Computed values

(111) face of bare gold, ordered monolayer of the amine C6H7N (R-NH2 → RNH2*, R = phenyl), 3.92 molecules per square nanometre, with 2 in the computational cell / rev-vdW-DF2 (remark: this kind of calculation missed its lab check; such tilts were far too large; without the herringbone reconstruction; not every molecule is bonded to the surface) / mean tilt of the tails from the surface normal: 53.5 degrees
bare Al(111), ordered monolayer of the thiol C6HF5S (R-SH → RS* + ½ H2, R = pentafluorophenyl), 3.63 molecules per nm², 2 per cell / rev-vdW-DF2 (remark: this kind of calculation missed its lab check; such tilts were far too large) / mean tilt of the tails from the surface normal: 35.5 degrees
bare Cu(110), ordered monolayer of the thiol C6H6S (R-SH → RS* + ½ H2, R = phenyl), 3.19 molecules per nm², 2 per cell / rev-vdW-DF2 (remark: this kind of calculation missed its lab check; without the metal adatoms that real thiolates bind; such tilts were far too large; a ring has leant over, and binds through its carbons) / mean tilt of the tails from the surface normal: 64.5 degrees
unpassivated θ-TaN(0001), Ta-terminated, ordered monolayer of the carboxylic acid C9H18O2 (R-COOH → RCOO* + ½ H2, R = octyl), 5.38 molecules per square nanometre, with 2 in the computational cell / rev-vdW-DF2 (remark: this kind of calculation missed its lab check; such tilts were far too large; a carboxylate has bent over, and binds through its carbon too) / mean tilt of the tails from the surface normal: 28.5 degrees
(110) face of bare tantalum, ordered monolayer of the carboxylic acid C12H22O2 (R-COOH → RCOO* + ½ H2, R = undec-10-enyl), 5.21 molecules per square nanometre, with 2 in the computational cell / rev-vdW-DF2 (remark: this kind of calculation missed its lab check; such tilts were far too large; a carboxylate has bent over, and binds through its carbon too) / mean tilt of the tails from the surface normal: 29.5 degrees
Ge(111) with a full monolayer of atomic H in atop positions, ordered monolayer of the alkene C20H40 (Ge-H* + R-CH=CH2 → Ge-CH2CH2R*, R = octadecyl), 4.81 molecules per square nanometre, with 2 in the computational cell / rev-vdW-DF2 (remark: this kind of calculation missed its lab check; such tilts were far too large) / mean tilt of the tails from the surface normal: 34 degrees
bare rutile SnO2(110), ordered monolayer of the carboxylic acid C12H24O3 (R-COOH → RCOO* + H*, R = 11-hydroxyundecyl, H* on a surface anion), 3.11 molecules per nm², 2 per cell / rev-vdW-DF2 (remark: this kind of calculation missed its lab check; sensitive to the slab's thickness; such tilts were far too large) / mean tilt of the tails from the surface normal: 58 degrees